Computed values

According to PBE, a selenium-for-arsenic substitution (SeAs) in Mg2AsH [P4/mmm] (substitution level 1/8) (remark: doubtful: it includes the strain energy of another functional's geometry) has a substitutional energy of -0.9 eV.

At the MACE-MPA-0 (machine-learned potential) level, a silicon-for-arsenic substitution (SiAs) (next to 6 Ca and 3 Hg) in Hg3Ca3As2P [P3] (substitution level 1/6) shows a substitutional energy of 0.8 eV.